Formula	Symmetry	System	Theory	Remark	Result
AlCl-covered Al-terminated θ-CuAl2(001)	-	A = 1.46 nm²	rev-vdW-DF2	at best metastable in rev-vdW-DF2	work function (10.9 per nm²) 5.80 eV; mean Bader charge per adsorbate (10.9 per nm²) 0.07 e
Ru adatoms on Ru(10-15)	-	A = 1.35 nm²	rev-vdW-DF2	-	work function (17.7 per nm²) 4.84 eV; mean Bader charge per adsorbate (17.7 per nm²) -0.04 e
pseudomorphic Os on Ni(111)	-	3 monolayers	r2SCAN+rVV10	the program warned about an electronic state	work function 5.39 eV; shortest distance from the first layer to substrate Ni 2.59 Å; Bader charge per atom of the first layer -0.05 e; magnitude of the top layer's Hirshfeld spin moment per atom 0.00 μB; top layer's d-band centre relative to the Fermi level -2.34 eV
orthorhombic PtSi	Pnma	freestanding 0.72 nm (010) film, number of atomic layers N = 4	PBEsol on rescaled r2SCAN geometries	this method missed its lab check on elements' work functions	work function 4.93 eV
cubic CoSi2	Fm-3m	isolated [100] wire in vacuum, 0.85 nm in diameter,, Co8Si16 per period, 24 atoms in total	PBEsol on rescaled r2SCAN geometries	this method missed its lab check on elements' work functions	work function 4.70 eV
cubic IrAl	Pm-3m	isolated [100] wire in vacuum, 0.96 nm in diameter,, Al8Ir8 per period, 16 atoms in total	r2SCAN	this method missed its lab check on elements' work functions	work function 4.58 eV
cubic W	Im-3m	freestanding 0.22 nm (110) film, number of atomic layers N = 1	RPBE on rescaled r2SCAN geometries	this method missed its lab check on elements' work functions	work function 5.15 eV
one Ti atom on free-standing nanoporous graphene with a F-terminated one-ring pore (6 C atoms removed, 6 rim atoms each bonded to one F)	-	as adsorbed, periodic sheet model with 72 atoms	r2SCAN+rVV10	-	work function (on the atom's side) 3.45 eV
cubic Ir	Fm-3m	freestanding 1.16 nm (100) film, 6 atomic layers thick, top surface covered by an ordered hydrogen overlayer at 6.7 atoms nm⁻²	r2SCAN	this method missed its lab check on elements' work functions	work function (mean of the top and bottom faces) 5.63 eV
an adlayer of atomic I on Si-terminated Mo5Si3(110)	-	1.01 nm² cell	rev-vdW-DF2	-	work function (4.0 per nm²) 4.87 eV; mean Bader charge per adsorbate (4.0 per nm²) -0.34 e; work function (5.0 per nm²) 4.96 eV; mean Bader charge per adsorbate (5.0 per nm²) -0.34 e; work function (6.0 per nm²) 5.03 eV; mean Bader charge per adsorbate (6.0 per nm²) -0.33 e
Co	P63/mmc	free-standing 0.86 nm diameter [10-10] nanowire, 24 atoms per repeat	RPBE on rescaled PBEsol geometries	this method missed its lab check on elements' work functions	work function 4.15 eV
WSi2	I4/mmm	free-standing 0.45 nm thick (110) film, 2 atomic layers	PBEsol on rescaled r2SCAN geometries	this method missed its lab check on elements' work functions	work function 4.45 eV